{"compound": "arsenolamprite (arsenic)", "system": "2D sheet, number of layers: 3", "method": "PBE+D3(BJ)", "cleavage energy [J/m^2]": 0.67}
{"compound": "AuCu3Sn4", "space_group": "Cmce, No. 64", "system": "In replacing Sn (next to 1 Au and 5 Cu), 12.5% In substitution", "method": "LAK", "density of electronic states g(E) within roughly 0.4 eV on either side of the Fermi level [states/eV per atom]": 0.271}
{"compound": "SnSSe", "space_group": "P2_1/m, No. 11", "system": "2D sheet, number of layers: 2", "method": "DFT (LDA)", "E_vac − E_CBM [eV]": 5.56}
{"compound": "4H-germanium(0001) surface", "system": "slab thickness 6.7 Å, H-passivated", "method": "DFT (LDA)", "E_vac − E_CBM [eV]": 3.23}